Computed values

PBEsol+DMFT gives rhombohedral V2Ti2C3N (R-3m) a largest lasting moment of a d shell in the paramagnet of 0.133 μB, a largest instantaneous moment of a d shell of 1.735 μB and a mass enhancement of the quasiparticles of 1.183.
PBEsol+DMFT gives tetragonal NiPd4Mn4 (I4/mmm) a largest lasting moment of a d shell in the paramagnet of 3.813 μB and a largest instantaneous moment of a d shell of 3.922 μB.
PBEsol+DMFT predicts that hexagonal TiMoV2N4 (P-6m2) (at the lattice parameters of V2MoCrN4) has a largest lasting moment of a d shell in the paramagnet of 0.312 μB, a largest instantaneous moment of a d shell of 1.768 μB and a mass enhancement of the quasiparticles of 1.337.
PBEsol+DMFT gives trigonal Cu2Ni3Co (P3m1) (under uniaxial strain of +2.4% in the [11-20] direction) a largest lasting moment of a d shell in the paramagnet of 1.050 μB, a largest instantaneous moment of a d shell of 1.693 μB and a mass enhancement of the quasiparticles of 2.329.
PBEsol+DMFT gives Cu3Au-type InNi3 a largest lasting moment of a d shell in the paramagnet of 0.199 μB, a largest instantaneous moment of a d shell of 1.000 μB and a mass enhancement of the quasiparticles of 1.903.
PBEsol+DMFT predicts that tetragonal VTaSi2As2 (P4mm) (biaxial ε∥ = +3.6%, (110) plane) has a largest lasting moment of a d shell in the paramagnet of 0.166 μB, a largest instantaneous moment of a d shell of 1.829 μB and a mass enhancement of the quasiparticles of 1.127.
PBEsol+DMFT predicts that orthorhombic Zn3MnTe2Se2 (Cmm2) (remark: not the ground state) has a largest lasting moment of a d shell in the paramagnet of 4.690 μB and a largest instantaneous moment of a d shell of 4.724 μB.
PBEsol+DMFT predicts that layered perovskite Sr2RuO4 (I4/mmm) (at 10 GPa) has a largest lasting moment of a d shell in the paramagnet of 0.677 μB, a largest instantaneous moment of a d shell of 1.679 μB and a mass enhancement of the quasiparticles of 1.737.